Computed values

| crystal | symmetry | functional | min. optical phonon freq. at Γ (imag. as negative) [cm^-1] |
|---|---|---|---|
| ZrV$_{3}$C$_{4}$ | R-3m | PBEsol | 152.3 |
| BaPd2Ge | P63/mmc | PET-OMat-S (machine-learned potential) | 25.54 |
| V$_{3}$C$_{2}$ | Cmcm | PET-OMat-S (machine-learned potential) | 179.0 |
| Rb$_{2}$Cd$_{2}$OSe$_{2}$ | C2/m | MACE-MPA-0 (machine-learned potential) | 51.65 |